Q: What does r²SCAN give for Ba2VO3F3 (space group #8)?
A: The heat of formation is -3.48 eV per atom.

Q: What does r2SCAN+U with independent particles and r2SCAN+U's gap, at 589 nm give for CsFeO2 (space group #122) (gap: own, wavelength: 589, thickness: 500)?
A: The index of refraction at λ = 589 nm (if hν is below the direct bandgap) is 2.09 and the birefringence at 589 nm (if below the direct band gap) is 0.040.

Q: What does HSE06 give for Cs2NaTaS4 (space group Fddd)?
A: The magnetic moment is 0.00 μ_B/atom.

Q: What does r2SCAN+rVV10 give for delafossite CuAlO2 (space group #166)?
A: The heat of formation is -2.33 eV per atom.